Calculated properties

- FeNi₇Ge₈Te₈O₄₈ (space group P3̄, #147), element: Fe: PBEsol+U+V (U and V by linear response) largest atomic magnetic moment from PBEsol+U+V 3.53 μB
- CrTa16Mo7O48 (space group P-1), element: Mo: PBEsol+U+V (U and V by linear response) largest atomic magnetic moment from PBEsol+U+V 3.12 μB